DFT results

1. AlN/AlGaN (50% Al) (substrate: Al₀.₆₈₇₅Ga₀.₃₁₂₅N(0001)): HSE06+SOC (remark: this method failed a lab check: barrier for holes) valence band offset (AlN relative to Al₀.₅Ga₀.₅N) -0.327 eV
2. Pm-3m ZrRu(110) on P213 RuSi(110): r²SCAN+rVV10 with HSE06 band edges (remark: this method failed a lab check: a barrier's change between two metals on one substrate) n-type Schottky barrier 0.43 eV, p-type Schottky barrier 0.27 eV
3. CoSi2 on AlGaN2(000-1): r²SCAN with HSE06 band edges (remark: this method failed its lab check) n-type Schottky barrier 0.33 eV, p-type Schottky barrier 3.86 eV
4. Ir(001) deposited on Pb-ended PbTiO₃(100) (tetragonal perovskite type): r²SCAN+rVV10 interfacial distance 2.39 Å
5. Pb(111) deposited on VB(101) (CrB type): r²SCAN+rVV10 work of separation (WoS) 1.82 J/m^2, W_adh (upper limit 2 × metal surface energy) 0.93 J/m^2, contact angle θ 0 deg, interfacial distance 2.06 Å
6. Ni3Al on Ge(001): r²SCAN with HSE06 band edges (remark: this method failed its lab check) n-type Schottky barrier 0.44 eV, p-type Schottky barrier 0.21 eV
7. RuO₂/c-BN(001) interface: r²SCAN with HSE06 band edges (remark: this method failed its lab check) n-type Schottky barrier 3.87 eV, p-type Schottky barrier 1.91 eV
8. a-Ga₀.₆Ta₀.₄O₁.₁₆N₀.₅ deposited on GaN: r²SCAN with hybrid band edges (remark: a learned potential made the glass; this method failed a lab check: barrier for electrons) conduction band offset (CBO, barrier for electrons) 1.044 eV
9. BeTe(100)/AlAs(100) heterojunction, coincidence cell 2: r²SCAN+rVV10 (remark: this method missed its lab check) conduction band offset (BeTe relative to AlAs) 1.09 eV
10. a-ZrO₂–crystalline Ir₃Nb interface, with 2 interfacial O atoms per nm²: DFT-r2SCAN (remark: a learned potential made the glass) work function of the separated electrode 5.142 eV, work of separation W_sep without relaxation 2.840 J/m^2
11. ZnGeAs₂(110)/InGaAs₂(112) [zincblende (110)] heterojunction, coincidence cell 2: DFT-HSE06 (remark: not checked against measurements) valence band offset (ZnGeAs₂ relative to InGaAs₂) -0.01 eV, conduction band offset (ZnGeAs₂ relative to InGaAs₂) 0.45 eV
12. TaNi₂Ga/AlGaN₂(0001) interface: r²SCAN with HSE06 band edges (remark: this method failed its lab check) n-type Schottky barrier 1.33 eV, p-type Schottky barrier 2.85 eV
13. VFeSb(100)/NiO(100) heterojunction: r²SCAN+rVV10 with HSE06 band edges valence band offset (VFeSb relative to NiO) 1.18 eV, conduction band offset (VFeSb relative to NiO) -2.00 eV
14. MoPt2Si3 on diamond(111): r²SCAN with HSE06 band edges (remark: this method failed its lab check) n-type Schottky barrier 4.36 eV, p-type Schottky barrier 0.93 eV
15. Pm-3m HoMg(110) on Pnma YScO3(100): r²SCAN+rVV10 shortest interfacial contact distance 2.13 Å, interface dipole 1.16 eV
16. a-HfO₂–Ca₃Fe interface: DFT-r2SCAN (remark: a learned potential made the glass; this method failed a lab check: effective work function on HfO₂) EWF 3.321 eV